DFT results

Formula  Functional  Remark  Shortest bond from adsorbate O to surface Ru [Å]  Shortest bond from adsorbate C to surface Ru [Å]  Longest O-C bond length within the adsorbate [Å]  C-H bond length within the adsorbate [Å]  O-H bond length within the adsorbate [Å]
HCOOH adsorbed on Ru(10-15)  rev-vdW-DF2  some starts fell apart, so it may be short-lived  2.01  2.15  1.44  1.10  0.98